Calculated properties

LaZnSi (P-6m2) | PBEsol | resistivity ρ at 300 K: 74.3 μΩ-cm
Cu2In3 (P-3m1) | LDA | theoretical band gap: 0.00 eV
BaCa2F6 (Immm) | DD-r²SCANH | theoretical band gap: 12.01 eV
LiYPdPb (F-43m) | r²SCAN | theoretical density: 8.655 g cm⁻³ | ⟨d_NN⟩: 2.944 Å | a-axis lattice constant: 6.799 Å | avg. NN distance at the Pb site (8 neighbors): 2.944 Å